Computed values

| formula | symmetry | system | method | remark | result |
|---|---|---|---|---|---|
| amorphous In-Ga-O with In:Ga = 1:1 | - | O atom (of a hydroxyl; neighbours Ga at 1.87 Å (which has 4 O), Ga at 2.22 Å (4 O), In at 2.36 Å (6 O); H at 0.987 Å; 0.99 Å from the defect) at interstitial H (charge -1; as a hydroxyl; nearest metals Ga at 2.4 Å, Ga at 2.5 Å, In at 2.7 Å, In at 2.7 Å and Ga at 2.7 Å) | HSE06 ΔSCF on r2SCAN geometries | a learned potential made the glass; metals trap two of the electrons, and in HSE06 such forms are almost never as stable as charge +1; includes a lasting rearrangement of the glass; without the cell's charged background, about 0.2 eV higher per unit of positive charge | ΔBE(O 1s) relative to the O mean in the defect-free film 1.59 eV |
| gaseous NbOF2⁻ | - | singlet, anion of: difluorooxoniobium | ωB97X-D3(BJ) | - | zero-point vibrational energy (ZPVE) 0.166 eV |
| gas-phase proton-transfer reaction SiH2I2 + HCOOH → SiH2IOCHO + HI | - | - | transition-state theory with Eckart tunneling on PBE0-D3(BJ)//ωB97X-D3(BJ) | the same calculation in ωB97M-V missed its lab check on rates | decadic logarithm of the reaction rate constant in cm³ per molecule per second at 100 °C in the high-pressure limit -23.4; decadic logarithm of the reaction rate constant in cm³ per molecule per second at 200 °C in the high-pressure limit -21.5; decadic logarithm of the reaction rate constant in cm³ per molecule per second at 300 °C in the high-pressure limit -20.3; decadic logarithm of the reaction rate constant in cm³ per molecule per second at 400 °C in the high-pressure limit -19.4 |
| Si-N cleavage reaction in silicon nitride wet etching by aqueous OH⁻ (model cluster Si(NH2)3-NHSiH3) | - | 3 further explicit waters, etchant at 1 mol/L, associative path | ωB97M-V/C-PCM//B3LYP-D4 | this method missed its lab check; ωB97M-V's Si-N barriers are far below those from measured etch rates | ΔG‡(25 °C, largest rise from reactants or any earlier minimum) 77.7 kJ mol⁻¹; lg(k/s⁻¹) per bond from Eyring theory at 25 °C and c(etchant) = 1 mol/L -0.8 |
| the reaction PF2* → PF* + F* on Ni-terminated δ-Ni2Si(100) (axes b < a < c) | - | - | r2SCAN+rVV10//rev-vdW-DF2 | not checked against measurements | ΔE_rxn (species adsorbed separately) -0.14 eV |
| Si substituting for Ni at the metastable form of the coincidence interface of Si-terminated NiSi2(111) with O-terminated α-quartz SiO2(0001) | - | one antisite atom per 0.88 nm², matched at 7:4 surface cells, rotated by 19.1°, SiO2 strained by 2.4% and 2.4% | PBEsol | not checked against measurements; an idealized interface, with no sites tried inside the SiO2; the partner has distorted; the clean interface may be only metastable | E_seg,min (from a substitutional site in bulk NiSi2, negative if bound) -2.67 eV |
| amorphous hydrogenated silicon carbonitride (a-SiCN:H) containing 39 at.% hydrogen (Si36N22C28H54 model) | - | reaction Si-N + CH3OH → Si-OCH3 + H-N of one molecule with one Si-N bond, at one 1.72 Å bond picked as typical, with the attacked Si bonded to 2 N and 2 C, and the leaving N to 3 Si at angles of 113° and 121° to the bond | PBE0-D3(BJ) on r2SCAN+rVV10 geometries | not checked against measurements; the glass is a bond-switching model | pre-reaction complex (PRC) formation energy from the free gas molecule and the empty glass host -0.57 eV |
| reaction Ru(cymene)* + O* → Ru(cyclo[C(C(CH3)2)CHCHC(CH3)CHCH])* + OH* on Ru(10-11) | - | cymene: p-cymene | optB88-vdW//rev-vdW-DF2 | the same calculation in rev-vdW-DF2 missed its lab check; the barrier may be too low, as DFT didn't follow the whole path | transition-state energy relative to the separately adsorbed reactants 1.45 eV |
| PtHg2 | P4/mmm | r2SCAN structure | HSE06 + Boltzmann transport with a constant relaxation time | the same calculation in r2SCAN missed its lab check on Hall coefficients for a constant mean free path; the lattice has imaginary phonons at 295 K in one or more functionals; the mean Hall coefficient's sign depends on the scattering that is assumed | ordinary low-field Hall coefficient RH for B ∥ a at 295 K (negative for electrons) -0.415 ×10⁻¹⁰ m³/C; ordinary weak-field Hall coefficient at 295 K with the field along the c axis (negative for electron-like carriers) 0.364 ×10⁻¹⁰ m³/C; orientationally averaged weak-field ordinary Hall coefficient at 295 K -0.155 ×10⁻¹⁰ m³/C |
| S-site As in free-standing 1T-HfS2 single layer | - | - | rev-vdW-DF2 | a further charge may be stable | most stable charge state for EF at midgap -1 e |
| gas-phase reaction Sc(acnac)3 → Sc(acnac)2 + acnac | - | acnac: 4-methylamino-3-penten-2-onato | r2SCAN-D4//PBE0-D3(BJ) | not checked against measurements; the functionals disagree widely | bond dissociation enthalpy (BDE) at 298 K 401.1 kJ mol⁻¹ |
| rs-Al0.83Sc0.17N with 2.08 cation% Lu | - | stress-free, one quasi-random Al39Sc8LuN48 cell | r2SCAN+rVV10 | - | volume/cation 17.82 Å^3 |
| OH-terminated amorphous Al2O3 (7.2 OH nm⁻²) | - | reaction [C4H12NSi]* + Mo(MeCp)(CO)2(NO) → [C4H12NSi]Mo(MeCp)(CO)(NO)* + CO (Mo(MeCp)(CO)2(NO) = dicarbonyl(methylcyclopentadienyl)(nitrosyl)molybdenum) at a full inhibitor layer of bis(dimethylamino)dimethylsilane (bound by SiMe2(NMe2)2 + H* → SiC4H12N* + C2H7N; 1.8 per nm²), 1.11 nm² cell | optB88-vdW//r2SCAN+rVV10 | not checked against measurements; an unconfirmed saddle; one patch of a glass that a learned potential made; the slab has a lower form | ETS − E(separated reactants) 1.14 eV; activation energy Ea referenced to the adsorbed state 1.97 eV |
| (101)-oriented α-cristobalite SiO2 with a single-silanol surface concentration of 4.9 × 10¹⁴ cm⁻² | - | N atom (in C10H29N4Ta; bonded to 2 C and Ta) of reacted Ta(NtBu)(NMe2)3 (turned into C10H29N4Ta (with H2 from the slab, on O)), coverage 0.61 per nm² | r2SCAN ΔSCF on r2SCAN+rVV10 geometries | not checked against measurements; other products may be lower | core-level N 1s binding-energy shift (relative to N bonded to 2 C and Ta in gaseous Ta(NtBu)(NMe2)3) 0.81 eV; initial-state part of the N 1s shift (relative to N bonded to 2 C and Ta in gaseous Ta(NtBu)(NMe2)3) 1.40 eV; final-state (screening) part of the N 1s shift (relative to N bonded to 2 C and Ta in gaseous Ta(NtBu)(NMe2)3) -0.59 eV |
| gas-phase reaction Hf(NiPr2)4 → Hf(NHiPr)(NiPr2)3 + propene | - | - | transition-state theory on ωB97M(2)//PBE0-D3(BJ) | not checked against measurements | log10 of the high-pressure-limit unimolecular rate constant k∞ in s⁻¹ at 200 °C -17.9; log10 of the high-pressure-limit unimolecular rate constant k∞ in s⁻¹ at 300 °C -12.5; log10 of the high-pressure-limit unimolecular rate constant k∞ in s⁻¹ at 400 °C -8.7 |
| amorphous In-Zn oxide (In:Zn = 5:1) | - | O atom (bonded to 4 In; 2.80 Å from the defect) at an O vacancy holding two H (charge +2; as one H on metal and a hydroxyl; the missing O was bonded to 3 In; nearest metals In at 2.1 Å, In at 2.1 Å, In at 2.3 Å, In at 3.4 Å and In at 3.6 Å) | r2SCAN | such values missed their lab check; a learned potential made the glass; includes a lasting rearrangement of the glass | NQCC C_Q for ¹⁷O 1.21 MHz; EFG asymmetry parameter η 0.43 |
| F–H bond cleavage (HF* → F* + H*) on the Si termination of hexagonal MoSi2(10-11) | - | - | r2SCAN+rVV10//rev-vdW-DF2 | the same calculation in rev-vdW-DF2 missed its lab check | ETS − EIS, with the adsorbed reactant as initial state 0.33 eV; saddle-point energy with respect to the gaseous reactant 0.07 eV |
| gas-phase reaction In(NEtMe)3 → InH(NEtMe)2 + MeN=CHMe | - | - | r2SCAN-D4//PBE0-D3(BJ) | not checked against measurements | Δ‡H at 298 K (one step) 120.5 kJ mol⁻¹ |
| the reaction CCHCHO* + O* → CCHCO* + OH* on Co(0001) | - | - | RPBE//rev-vdW-DF2 | - | transition-state energy relative to the separately adsorbed reactants 1.57 eV |
| amorphous InGaZnO4 (a-InGaZnO4) | - | Ga atom (bonded to 4 O and 1 H; to 4 O without the defect; 1.95 Å from the defect) at interstitial H (charge -1; as H on metal; nearest metals In at 1.9 Å, Ga at 2.0 Å, Zn at 2.6 Å, Ga at 3.1 Å and Zn at 3.4 Å) | LAK on r2SCAN geometries | such values missed their lab check; a learned potential made the glass; usually not the lowest form at this charge | NQCC C_Q for Ga-71 11.8 MHz |
| gaseous hafnium tetrabromide (HfBr4) | - | Hf atom (bonded to 4 Br), isolated molecule | PBEsol ΔSCF on r2SCAN+rVV10 geometries | its lab check passed, but lacked some of these elements; less sure for a transition metal in a compound | Hf 4f7/2 binding energy shift relative to Hf bonded to 4 Cl in gas-phase HfCl4 -0.39 eV |
| gas-phase electron-impact dissociative ionization AsOCl3 + e⁻ → Cl⁺ + AsOCl2 + 2e⁻ | - | - | PBE0-D3(BJ)//ωB97X-D3(BJ) | not checked against measurements | thermochemical threshold Eth(0 K) 15.77 eV |
| copper | Fm-3m | free-standing (111) slab, 3.1 nm thick,, 15 atomic layers, with 9 N atoms/nm² adsorbed in an ordered layer on the top face, 300 K, current along [1-21] | r2SCAN | not checked against measurements; the adsorbed layer is unstable against desorbing as molecules | width-normalized ballistic conductance 37.0 G₀/nm; ballistic conductance per unit cross-sectional area 0.925 ×10¹⁵ S/m²; Sharvin conductance per unit area relative to the bulk value 0.820; fraction of bulk conductivity at the same constant scattering time 0.624; fraction of the adsorbate-free film's ballistic conductance along the same lattice direction 0.851 |
| stack of Al2O3 on In0.5Ga0.5As(110) | - | interface 2, the lower (110) face of In0.5Ga0.5As against Al2O3 | HISS | one small model of the interface; the alloy is an ordered stand-in; the same calculation in HSE06 missed its lab check | height of the In0.5Ga0.5As valence band maximum above that of amorphous Al2O3 3.82 eV; conduction band step going from In0.5Ga0.5As up to amorphous Al2O3 1.85 eV |